DFT results

Compound  Symmetry  Theory  me* [mₑ]
LiCrS2  P-3m1  r2SCAN  1.40